Q: What does r2SCAN give for NiCuAl [Cmcm]?
A: The computed electronic band gap is 0.0 eV.

Q: What does HSE06 give for ordered Mo0.75W0.25O3 [P1, triclinic] (remark: doubtful)?
A: The hole eff. mass (directional harmonic avg.) is 1.586 m0.

Q: What does HSE06 give for CaPdSn [P4/nmm, tetragonal] (at the lattice parameters of CaNiSn)?
A: The electronic density of states near the Fermi level (within about 0.2 eV) is 0.458 states/eV per atom.

Q: What does r2SCAN give for MoNbW2C2 [Pm, monoclinic]?
A: The atomic volume is 13 Å^3/atom.

Q: What does MACE-MPA-0 (machine-learned potential) give for PbGeTe4 [I422, tetragonal] (+1% (001) biaxial strain)?
A: The E(ε) − E(0) is 1.301 meV/atom and the mean in-plane stress σ∥ (positive = tensile) is 0.662 GPa.

Task: estimate the LDA result for Ba2Ga [I4/mmm, tetragonal].
Answer: atomic volume 37 Å^3/atom

Q: What does PBEsol give for RbScO2 [I-42d]?
A: The elastic-constant Debye temperature TD is 282.7 K.

Q: What does PBEsol give for ordered CaHf0.5Zr0.5P2 [P2/m, monoclinic]?
A: The atomic volume is 20 Å^3/atom.

Task: estimate the rev-vdW-DF2 result for ordered Ba2Zn0.5Cd0.5 [Cmmm, orthorhombic] (-4.5% (001) biaxial strain).
Answer: lowest optical phonon frequency at Γ (imaginary shown as negative) -116.9 cm⁻¹

Task: estimate the PBEsol result for ordered Sc2As0.5Sb0.5Bi [P2/m, monoclinic].
Answer: bulk modulus K 73 GPa

Task: estimate the PBEsol result for Ba2BiTaO6 [R-3, rhombohedral] (+2% (10-10) biaxial strain).
Answer: atomic volume 16 Å^3/atom

Q: What does PET-OMat-S (machine-learned potential) give for In4B2P3As3 [P3m1, trigonal] (at a pressure of 4 GPa) (remark: without LO-TO splitting)?
A: The ω_max(Γ) is 712 cm⁻¹.

Task: estimate the PET-OMat-S (machine-learned potential) result for ordered In0.5Al0.5As0.5Sb0.5 [R3m, rhombohedral].
Answer: ΔHf -0.2 eV/atom

Q: What does OFR2 give for Al6PAs5 [C222, orthorhombic] (under biaxial strain of +1.5% in the (001) plane, other dimensions fixed)?
A: The E(ε) − E(0) is 4.968 meV/atom and the mean in-plane stress σ∥ (positive = tensile) is 2.452 GPa.

Q: What does HSE06 give for Ag5Si [P-62m, hexagonal]?
A: The lowest optical phonon frequency at Γ (imaginary shown as negative) is 68.30 cm⁻¹.

Q: What does vdW-DF3-opt1 give for Ti5HfN6 [P-3m1, trigonal]?
A: The electronic density of states near the Fermi level (within about 0.4 eV) is 0.391 states/eV per atom.